Calculated properties

rev-vdW-DF2 gives an ordered monolayer of the silanetriol C8H20O3Si (O-H* + R-Si(OH)3 → O-Si(OH)2R* + H2O, R = octyl) on hydroxylated rutile SnO2(110), with 4.7 terminal OH and 4.7 bridging OH per nm² (3.11 molecules per nm², 2 per cell) (remark: this kind of calculation missed its lab check; sensitive to the slab's thickness; such tilts were far too large; the silanes aren't cross-linked) an average chain tilt angle with respect to the surface normal of 55.5 °.
rev-vdW-DF2 gives an ordered monolayer of the thiol C11H25NS (R-SH → RS* + ½ H2, R = 11-aminoundecyl) on bare Ag(111) (5.56 molecules per nm², 2 per cell) (remark: this kind of calculation missed its lab check; without the metal adatoms that real thiolates bind; such tilts were far too large) an average chain tilt angle with respect to the surface normal of 15.5 °.
rev-vdW-DF2 gives an ordered monolayer of the thiol C18H38S (R-SH → RS* + ½ H2, R = octadecyl) on pristine (0001) facet of Co (5.44 molecules per nm², 2 per cell) (remark: this kind of calculation missed its lab check; such tilts were far too large) an average chain tilt angle with respect to the surface normal of 21 °.
rev-vdW-DF2 gives an ordered monolayer of the sulfonic acid C8H18O3S (R-SO3H → RSO3* + H*, R = octyl, H* on a surface anion) on bare rutile TiO2(110) (3.49 molecules per nm², 2 per cell) (remark: this kind of calculation missed its lab check; sensitive to the slab's thickness; such tilts were far too large) an average chain tilt angle with respect to the surface normal of 50 °.
rev-vdW-DF2 predicts that an ordered monolayer of the thiol C10H5F17S (R-SH → RS* + H*, R = 1H,1H,2H,2H-perfluorodecyl, H* on a surface anion) on bare monoclinic ZrO2(001) (2.48 molecules per nm², 2 per cell) (remark: this kind of calculation missed its lab check; such tilts were far too large; includes a rearrangement of the surface) has an average chain tilt angle with respect to the surface normal of 52.5 °.
rev-vdW-DF2 predicts that an ordered monolayer of the phosphonic acid C11H23O3P (R-PO(OH)2 → RPO3H* + H*, R = undec-10-enyl, H* on a surface anion) on bare wurtzite ZnO(10-10) (2.39 molecules per nm², 2 per cell) (remark: this kind of calculation missed its lab check; such tilts were far too large; protons moved, so the layer isn't quite the equation's product) has an average chain tilt angle with respect to the surface normal of 65.5 °.
rev-vdW-DF2 predicts that an ordered monolayer of the carboxylic acid C7H6O2 (R-COOH → RCOO* + H*, R = phenyl, H* on a surface anion) on bare tetragonal SrTiO3(001), SrO-ended (2.2 molecules per nm², 2 per cell) (remark: this kind of calculation missed its lab check; such tilts were far too large) has an average chain tilt angle with respect to the surface normal of 63.5 °.
rev-vdW-DF2 predicts that an ordered monolayer of the sulfonic acid C4H10O3S (R-SO3H → RSO3* + H*, R = butyl, H* on a surface anion) on pristine MgO(100) (3.25 molecules per nm², 2 per cell) (remark: this kind of calculation missed its lab check; such tilts were far too large) has an average chain tilt angle with respect to the surface normal of 61 °.
rev-vdW-DF2 gives an ordered monolayer of the carboxylic acid C13H10O2 (R-COOH → RCOO* + ½ H2, R = biphenyl-4-yl) on pristine (111) facet of Pt (5 molecules per nm², 2 per cell) (remark: this kind of calculation missed its lab check; such tilts were far too large) an average chain tilt angle with respect to the surface normal of 6.5 °.